DFT results

formula	space group	theory	average distance from the Hf site to its 5 nearest neighbors [Å]
Hf6C5	C2/m	DFT-LDA	2.275